DFT results

Formula & Symmetry & System & Functional & Film thickness t between the outermost non-hydrogen atom centers [angstrom] & Minimum pair distance r_min (H atoms omitted) [angstrom] \\
\hline
GeSi₂ & C2/c, #15 & (001) facet, H-capped slab of thickness 12.9 Å & DFT-PBE & 10.46 & 2.352 \\